r2SCAN+rVV10 gives the initially bare amorphous InGaZnO<sub>4</sub> surface at an adsorbed HBr coverage of 1.7 nm⁻² (lateral cell area of 1.16 nm²) (remark: a rebuilt layer, which a real surface needn't reach; one patch of a glass that a learned potential made) a mean Bader charge of added Br bonded to 2 Zn of -0.56 e and a mean Br-Zn bond distance for added Br coordinated to 2 Zn of 2.479 angstrom.

harmonic transition-state theory on r2SCAN+rVV10//rev-vdW-DF2 predicts that the splitting of surface-bound AlH(N(CH<sub>3</sub>)<sub>3</sub>) into surface-bound AlH and N(CH<sub>3</sub>)<sub>3</sub> fragments on the (111) face of copper (remark: the same calculation in rev-vdW-DF2 missed its lab check on barriers) has a log10(k<sub>f</sub>/s⁻¹) at 200 °C of 6.0, a log10(k<sub>f</sub>/s⁻¹) at 300 °C of 7.3, a log10(k<sub>f</sub>/s⁻¹) at 400 °C of 8.2 and a log10 of the reverse reaction rate per site in s⁻¹ at unit coverages and 300 °C of 8.7.

r2SCAN+rVV10//rev-vdW-DF2 gives CHC(O)CHC(C)O* dissociation to CC(O)CHC(C)O* + H* at the (111) surface of molybdenum (remark: not checked against measurements) a reaction energy at infinite separation of the adsorbed species of 0.07 eV.

optB88-vdW//rev-vdW-DF2 gives release of N,N'-dimethylacetamidinate from adsorbed Al(Me-amd)Cl2 as Me-amd*, leaving AlCl2*, on Al/Sc-terminated Al3Sc(111) (Me-amd: N,N'-dimethylacetamidinate) (remark: the same calculation in rev-vdW-DF2 missed its lab check; a pose with a barely broken bond is lower) a forward barrier E<sub>a</sub>,fwd, referenced to the adsorbed reactant of 0.36 eV.